- BaIr2O6 (R3): r2SCAN meta-GGA mean force-constant self-term for Ba 84 N/m, mean force-constant self-term for Ir 625 N/m, mean force-constant self-term for O 214 N/m
- Bi12GeO20 (I23): r2SCAN meta-GGA mean force-constant self-term for Bi 221 N/m, mean force-constant self-term for Ge 531 N/m, mean force-constant self-term for O 157 N/m
- ordered In0.875Al0.125Sb (F-43m): r²SCAN+rVV10 mean force-constant self-term for In 114 N/m, mean force-constant self-term for Al 113 N/m, mean force-constant self-term for Sb 133 N/m
- CaSO4·2H2O (C2/c): r²SCAN+rVV10 mean force-constant self-term for Ca 136 N/m, mean force-constant self-term for H 272 N/m, mean force-constant self-term for S 1252 N/m, mean force-constant self-term for O 432 N/m
- barium chlorate (Fdd2): r2SCAN meta-GGA mean force-constant self-term for Ba 88 N/m, mean force-constant self-term for Cl 801 N/m, mean force-constant self-term for O 272 N/m
- PdRuSb2Zr2 (I-42d): r2SCAN meta-GGA mean force-constant self-term for Zr 174 N/m, mean force-constant self-term for Ru 203 N/m, mean force-constant self-term for Pd 150 N/m, mean force-constant self-term for Sb 169 N/m
- Mn3O2F4 (P42/mnm): r²SCAN+U mean force-constant self-term for Mn 278 N/m, mean force-constant self-term for O 204 N/m, mean force-constant self-term for F 113 N/m
- manganese tetraboride (Pnnm): r2SCAN meta-GGA mean force-constant self-term for Mn 404 N/m, mean force-constant self-term for B 281 N/m